We ran r2SCAN on HSE06 geometries on a substitutional Al impurity adjacent to a substitutional O impurity in C [Fd-3m] (charge 0, spin 1/2, about Cs symmetry, nucleus: C with 4 C at 1.48 to 1.55 Å, 1.48 Å from the atom with the most spin, mean of 2 alike) (remark: in a test radical the isotropic part was over 25% off the all-electron value) and found that its isotropic ¹³C hyperfine coupling constant is -27.3 MHz and its ¹³C anisotropic hyperfine parameter b (A∥ = a + 2b) is 1.37 MHz.
When a Mn dopant on a Si site in 3C-SiC [F-43m] (3C polytype, charge -1, spin 2, about Cs symmetry, nucleus: C with 3 Si at 1.83 to 1.86 Å and 1 Mn at 2.01 Å, 2.01 Å from the atom with the most spin) is calculated with DFT-HSE06, the isotropic ¹³C hyperfine coupling constant is -11.6 MHz, the ¹³C anisotropic hyperfine parameter b (A∥ = a + 2b) is -1.64 MHz, the Voronoi spin population of the atom is -0.052 electrons, the site-projected net spin of s character (PAW sphere) is -0.008 electrons and the N_p↑ − N_p↓ in the atom's PAW sphere is -0.053 electrons.